Calculated properties

Within the study of a defect (r²SCAN, against HSE06's band edges), Pb on Bi's site in Bi2MoO6 in Pca21 is found to have a defect's formation energy in mid-gap, under the growth that favours it of 0.74 eV.

Within r²SCANh, tetragonal indium gallium aluminum arsenide InGa16Al15As32 in No. 121 is found to have a net moment of 0.00 μB/atom.

Within HSE06, monoclinic Ti3GeO8 in No. 10 is found to have a calculated band gap of 3.20 eV.

tetragonal calcium silver oxide CaAg2O4 in No. 88 was studied in r2SCAN, where its energy of formation equals -1.12 eV/atom.

tetragonal silver indium selenide was studied in an optimally tuned hybrid with spin-orbit coupling, where its calculated band gap equals 1.15 eV. Measurements on it find a band gap of 1.24 eV (chalcopyrite, 300 K).

Pd21Pb2P6 in Fm-3m was studied in OFR2, where its energy of formation equals -0.47 eV/atom.

Within r2SCAN, tetragonal magnesium titanium silicide MgTi2Si2 in No. 127 is found to have a bulk modulus of 119 GPa.

TiMoN2 in P-6m2 was studied in r2SCAN (remark: the magnetic order is undecided), where its net moment equals 0.08 μB/atom.

Al4SnBi2Te in I-42m was studied in an optimally tuned hybrid (PBE-based, with a spin-orbit correction), where its calculated excess of the least direct gap over the band gap, by the optimally tuned hybrid equals 0.00 eV.

Within r2SCAN, monoclinic NaLiZnP2O7 in No. 14 is found to have an energy of formation of -2.37 eV/atom.

inverse spinel magnesium indium oxide in No. 91 was studied in HSE06, where its calculated band gap equals 3.05 eV.

Within HSE06+D3, CuAuInGaSe4 in I-4 is found to have a net moment of 0.00 μB/atom.

Interstitial Ag in delta′-SrSiO3 in P21/c was studied in the study of a defect (r²SCAN, against HSE06's band edges), where its defect's formation energy in mid-gap, under the growth that favours it equals 3.28 eV and its interstitial's formation energy in mid-gap, from its element equals 3.28 eV.

cubic AsN (arsenic nitride) in No. 198 was studied in r²SCAN+rVV10, where its density equals 5.42 g/cm³ and its cohesive energy equals 3.66 eV/atom.

Within the study of a defect (r²SCAN+rVV10, against HSE06's band edges), Be_Al in monoclinic calcium aluminum bromide CaAl2Br8 in No. 12 is found to have a defect's formation energy in mid-gap, under the growth that favours it of 0.90 eV.

The (121) surface of TlCrO3 in Pnma was studied in r²SCAN+U, where its adsorption energy of NH3 on a metal or metalloid ion equals -1.50 eV.